Simulation summary

compound, symmetry, functional, volume [Å³/atom]
ordered Ba₀.₅Ca₀.₅, Pm3̄m, PET-OMAD-S (machine-learned potential), 50